Computed values

HSE06 with spin-orbit coupling predicts that ThCr2Si2-type SrPd2Sb2 has a HSE06 energy gap without minus with spin-orbit interaction of 0.00 eV.
vdW-DF3-opt2 predicts that Ge3TeSe2 (space group P3m1, no. 156) has a net magnetization of 0.0 μ_B/atom.
the study of a defect (r2SCAN, against HSE06's band edges) gives C on S's site in Er2ZnS4 (space group Pnma) an energy of formation of the defect with the Fermi energy at the gap centre, in the growth limit that favours it of 3.82 eV and a formation energy of the defect on its preferred site (Fermi level at midgap, most favourable chemical potentials) of 3.82 eV.
r2SCAN+rVV10 gives La7Mo7O30 (space group R-3, no. 148) a cell volume per atom of 13 Å³/atom.